formula; system; method; remark; result
amorphous phase of InGaZnO₄ (3 K/ps quench); O atom (bonded to 1 In, 1 Ga and 2 Zn at 1.86 to 2.17 Å) (the lower in coupling of 2 such), pristine, quenched model 1; LAK on r²SCAN geometries; "such values missed their lab check; a learned potential made the glass"; ¹⁷O quadrupolar coupling constant C_Q 2.26 MHz
amorphous phase of In-Ga-Zn-O with 3:1:1 cation stoichiometry; "O atom (bonded to 4 In; 3.03 Å from the defect) at an O vacancy holding two H (charge 0; as two H on metals; the missing O was bonded to 3 In; nearest metals In at 2.0 Å, In at 2.2 Å, In at 2.5 Å, Zn at 2.6 Å and In at 3.6 Å)"; r²SCAN; "such values missed their lab check; a learned potential made the glass"; "¹⁷O quadrupolar coupling constant C_Q -0.91 MHz; ηQ 0.80"
amorphous phase of In-Ga-Zn-O with 2:2:1 cation stoichiometry; O atom (bonded to 2 In and 1 Ga at 1.84 to 2.17 Å), pristine, quenched model 4; LAK on r²SCAN geometries; "such values missed their lab check; a learned potential made the glass"; ¹⁷O quadrupolar coupling constant C_Q 3.98 MHz
a-In-Ga-O (cation ratio In:Ga = 3:1); "O atom (of a hydroxyl; neighbours Ga at 2.03 Å (which has 6 O), In at 2.29 Å (6 O), In at 2.32 Å (4 O); H at 0.966 Å; 0.97 Å from the defect) at interstitial H (charge -1; as a hydroxyl; nearest metals In at 2.6 Å, Ga at 2.6 Å, In at 2.8 Å, In at 2.8 Å and In at 3.1 Å)"; HSE06 on r²SCAN geometries; "such values missed their lab check; a learned potential made the glass; it may ionize in a larger cell; metals trap two of the electrons, and in HSE06 such forms are almost never as stable as charge +1; includes a lasting rearrangement of the glass"; "¹⁷O quadrupolar coupling constant C_Q -6.87 MHz; ηQ 0.21"
amorphous phase of In-Ga-Zn-O with 1:4:1 cation stoichiometry; "O atom (bonded to 1 In and 2 Ga; 2.76 Å from the defect) at an O vacancy holding two H (charge +2; as one H on metal and a hydroxyl; the missing O was bonded to 1 In and 2 Ga; nearest metals Ga at 1.6 Å, Ga at 2.0 Å, In at 2.6 Å, Ga at 3.2 Å and Ga at 3.3 Å)"; LAK on r²SCAN geometries; "such values missed their lab check; a learned potential made the glass"; ¹⁷O quadrupolar coupling constant C_Q 4.76 MHz
Ga₂O₃ in the amorphous state; "O atom (bonded to 3 Ga; 3.01 Å from the defect) at interstitial H (charge -1; as a hydroxyl; nearest metals Ga at 2.4 Å, Ga at 2.7 Å, Ga at 2.8 Å, Ga at 2.9 Å and Ga at 3.1 Å)"; LAK on r²SCAN geometries; "such values missed their lab check; a learned potential made the glass; metals trap two of the electrons, and in HSE06 such forms are almost never as stable as charge +1"; ¹⁷O quadrupolar coupling constant C_Q 5.45 MHz
amorphous phase of In-Ga-Zn-O with 1:2:1 cation stoichiometry; "O atom (bonded to 1 In, 1 Ga and 1 Zn; 3.00 Å from the defect) at an O vacancy (charge 0; the missing O was bonded to 1 Ga and 3 Zn; nearest metals Zn at 1.5 Å, Zn at 1.6 Å, Zn at 1.6 Å, Ga at 2.7 Å and In at 3.5 Å)"; LAK on r²SCAN geometries; "such values missed their lab check; a learned potential made the glass"; ¹⁷O quadrupolar coupling constant C_Q 4.85 MHz
a-In-Zn-O (cation ratio In:Zn = 5:1); "O atom (bonded to 4 In; 2.96 Å from the defect) at interstitial H (charge -1; as H on metal; nearest metals In at 1.8 Å, In at 2.6 Å, In at 2.7 Å, In at 3.0 Å and In at 3.1 Å)"; LAK on r²SCAN geometries; "such values missed their lab check; a learned potential made the glass; usually not the lowest form at this charge"; ¹⁷O quadrupolar coupling constant C_Q -1.73 MHz
amorphous Ga-Zn oxide (Ga:Zn = 1:1); "O atom (bonded to 2 Ga and 1 Zn; 3.18 Å from the defect) at an O vacancy (charge 0; the missing O was bonded to 2 Ga and 2 Zn; nearest metals Ga at 1.4 Å, Ga at 1.6 Å, Zn at 2.3 Å, Zn at 2.8 Å and Zn at 2.9 Å)"; HSE06 on r²SCAN geometries; "such values missed their lab check; a learned potential made the glass"; ¹⁷O quadrupolar coupling constant C_Q 5.15 MHz
amorphous In-Ga oxide (In:Ga = 1:2); "O atom (bonded to 3 Ga; 3.21 Å from the defect) at interstitial H (charge +1; as a hydroxyl; nearest metals Ga at 2.4 Å, Ga at 2.4 Å, Ga at 2.7 Å, Ga at 2.8 Å and Ga at 3.0 Å)"; r²SCAN; "such values missed their lab check; a learned potential made the glass; includes a lasting rearrangement of the glass"; "¹⁷O quadrupolar coupling constant C_Q 3.83 MHz; ηQ 0.58"
a-In-Zn-O (cation ratio In:Zn = 1:1); "O atom (neighbours In at 2.15 Å (which has 5 O), In at 2.25 Å (6 O), In at 2.30 Å (5 O), In at 2.44 Å (6 O); 2.31 Å from the defect) at interstitial H (charge -1; as H on metal; nearest metals In at 1.7 Å, In at 1.9 Å, In at 2.7 Å, In at 2.8 Å and In at 3.4 Å)"; HSE06 on r²SCAN geometries; "such values missed their lab check; a learned potential made the glass; usually not the lowest form at this charge"; "¹⁷O quadrupolar coupling constant C_Q 2.75 MHz; ηQ 0.35"
a-In-Zn-O (cation ratio In:Zn = 1:2); "O atom (bonded to 3 In and 2 Zn; 2.98 Å from the defect) at interstitial H (charge -1; as a hydroxyl; nearest metals Zn at 2.4 Å, Zn at 2.5 Å, In at 2.6 Å, In at 2.6 Å and In at 2.8 Å)"; HSE06 on r²SCAN geometries; "such values missed their lab check; a learned potential made the glass; it may ionize in a larger cell; metals trap two of the electrons, and in HSE06 such forms are almost never as stable as charge +1; includes a lasting rearrangement of the glass"; ¹⁷O quadrupolar coupling constant C_Q -2.19 MHz